Simulation summary

Task: estimate the LC-ωPBE-D3(BJ)/SMD//B3LYP-D4 result for the aqueous cleavage of the Si-O bond of Si(OH)3-OAl(OH)3⁻ (a cluster model of a silicate of Al) by HF2⁻ (associative attack at 1 molar etchant, with 3 more water molecules included explicitly) (remark: this method missed its lab check; continuum solvation is poor at so high a charge; includes the metal's uptake of water; the metal may hold too few waters; forms with a further bridge, which can be much lower, were left out).
Answer: relative free energy of the product complex (PC) at 25 °C, with the sum of the isolated reactants set to zero 26.1 kJ mol⁻¹

Q: What does transition-state theory on rev-vdW-DF2//r2SCAN+rVV10 give for the reaction Si-H* + SiMe3(NMe2) → Si-NMe2* + SiHMe3 (SiMe3(NMe2) = (dimethylamino)trimethylsilane) on α-cristobalite SiO2(101) with a surface Si-H density of 4.9 nm⁻² (1.63 nm² surface unit cell, gas-phase pressure of 10 Pa) (remark: this method missed its lab check on sticking probabilities)?
A: The Ea(from adsorbed state, 250 °C) in the Arrhenius rate law is 1.48 eV, the log10 of the rate constant from the adsorbed state in s⁻¹ at 250 °C is -4.2, the base-10 logarithm of the reverse rate coefficient in s⁻¹ at 250 °C is -6.6 and the log10 of the fraction of impinging molecules that react at 250 °C is -18.6.

Q: What does ωB97M-V//ωB97X-D3(BJ) give for gaseous AsO2H (name: hydridodioxoarsenic)?
A: The energy change of the cation on relaxation from the neutral geometry is -0.43 eV and the ΔE_relax (anion, neutral geometry → anion geometry) is -1.33 eV.

Q: What does ωB97X-D3(BJ) give for the transition state of the gas-phase reaction CoCp(CO) + Si(OH)(NH2)3 → CoH(OSi(NH2)3)Cp(CO) (triplet path; second reactant: a molecular model of a silanol on nitride; surface modeled: silicon nitride)?
A: The breaking H–O bond length is 1.76 Å, the MBO(H–O) for the breaking bond is 0.08, the Co-H distance (forming bond) is 1.45 Å, the forming-bond Co-H Mayer BO is 0.71, the Co-O distance (forming bond) is 2.10 Å and the forming-bond Co-O Mayer BO is 0.50.

Q: What does r2SCAN+rVV10 give for polar orthorhombic (Pca21) HfO2 with Lu on 12.5% of the cation sites and Ta on 12.5% of the cation sites (stress-free, one quasi-random Hf24Lu4Ta4O64 cell)?
A: The effective coordination number around Lu is 6.7, the mean bond distance of Lu to its bonded neighbours is 2.222 Å, the effective coordination number around Hf is 6.7, the mean bond distance of Hf to its bonded neighbours is 2.131 Å, the effective coordination number around Ta is 6.5 and the mean bond distance of Ta to its bonded neighbours is 2.041 Å.

Q: What does RPBE give for Ru substituting for Al at the Σ5 (310)[001] symmetric tilt grain boundary in L1_2-Al3Sc (area per solute atom of 1.06 nm²) (remark: not checked against measurements)?
A: The ΔE_seg for the lowest-energy segregation site, bulk Al3Sc substitutional reference (negative = attractive) is -1.41 eV.

Task: estimate the optB88-vdW//r2SCAN+rVV10 result for the reaction [C6H17N2Si]* + Mo(NMe2)4 → NMe2* + [C6H17N2Si]Mo(NMe2)3* (Mo(NMe2)4 = tetrakis(dimethylamido)molybdenum) at a full inhibitor layer of bis(dimethylamino)dimethylsilane (bound by SiMe2(NMe2)2 → SiC6H17N2* + ½ H2; 2.0 per nm²) on bare Mo(110) (1.54 nm² cell) (remark: not checked against measurements; a structure isn't fully relaxed; from a constrained structure, not a true saddle).
Answer: energy of the transition state with respect to the separated reactants 2.98 eV

Task: estimate the RPBE result for the Va_Ti defect in titanium monosilicide [Pnma] (remark: the same calculation in r2SCAN missed its lab check on diffusion in compounds).
Answer: activation energy for migration along [100] 3.29 eV, sum of defect formation energy and migration barrier along a, stoichiometric crystal at 300 °C 5.38 eV, activation energy for migration along [010] 2.84 eV, activation energy Q for diffusion ∥ b, defect formation energy plus migration barrier, stoichiometric compound at 300 °C 4.94 eV, migration barrier along c 3.29 eV and activation enthalpy for diffusion parallel to c, ΔHf + ΔHm, at stoichiometry and 300 °C 5.38 eV

Q: What does r2SCAN meta-GGA give for SiGe (F-43m) with P on 1.56% of the Si sites (3.7×10²⁰ cm⁻³) (ordered alloy, periodic array of neutral dopants, at the undoped r2SCAN lattice, site symmetry -43m) (remark: not checked against measurements)?
A: The average distance from P to its nearest neighbors is 2.419 Å, the shift of P away from its nominal lattice site is 0.00 Å and the mean radius R1 of the replaced atom's first coordination shell in the dopant-free host is 2.402 Å.

Q: What does r2SCAN meta-GGA give for interstitial N at the Si-terminated NiSi2(111)/Ta-terminated WC-type TaN(0001) coincidence interface (most favorable segregation site, 1 solute per 0.88 nm², supercell with 7:12 surface cells, rotation angle 10.9°, in-plane strains in TaN of -1% and -1%) (remark: an idealized interface, with no sites tried inside the TaN)?
A: The r_min(N–Si) measured from the solute is 1.74 Å, the r_min(N–Ni) measured from the solute is 2.03 Å, the r_min(N–Ta) measured from the solute is 2.04 Å, the Bader charge of the nitrogen solute is -1.91 e and the volume of the Voronoi polyhedron around the N solute is 10.1 Å3.

Q: What does ωB97X-D3(BJ) give for the gas-phase adduct of RhCl3 with CH3OH preceding protonolysis to Rh(CH3O)Cl2 and HCl (total electron spin 0) (remark: a ground state's spin is unsure)?
A: The entropy minus the summed entropies of the isolated reactants, all at 1 bar and 298 K is -155.4 J/(mol K).

Q: What does RPBE//rev-vdW-DF2 give for C6H6 adlayer on Si-terminated TiSi2 (C54) (111) (surface cell area 1.36 nm²) (remark: not checked against measurements; the surface itself rearranges; a forced packing, past saturation)?
A: The average chemisorption or physisorption energy per adsorbate at 4.4 per nm², negative if bound is 2.50 eV.

Q: What does r2SCAN on HSE06 geometries give for the Si_Hf defect in zircon-type hafnium silicate (charge +2, spin 1, about C1 symmetry, nucleus: Si with 4 O at 1.60 to 1.72 Å, 1.72 Å from the atom with the most spin) (remark: a lower, rearranged state exists)?
A: The ∫(ρ↑ − ρ↓) dV over the atom's Voronoi cell is -0.013 electrons.

Task: estimate the binary-encounter-Bethe (BEB) theory on Hartree-Fock orbitals with an ωB97M-V threshold result for gaseous SeMe(NHMe) (name: methyl(methylamido)selenium) (remark: not checked against measurements).
Answer: σ_max (total electron-impact ionization) 12.3 Å² and incident electron energy at maximum ionization cross section 70 eV

Task: estimate the B2GP-PLYP-D3(BJ)//ωB97X-D3(BJ) result for dissociative electron attachment to gas-phase CF3CHO producing CF3⁻ and HCO (parent molecule: trifluoroacetaldehyde) (remark: not checked against measurements).
Answer: Eth (thermochemical, 0 K) 1.73 eV

Q: What does ωB97M-V//ωB97X-D3(BJ) give for the gas-phase dissociation MoCpMe(CO)⁺ → MoCpMe⁺ + CO (remark: not checked against measurements)?
A: The 0 K dissociation energy is 1.43 eV.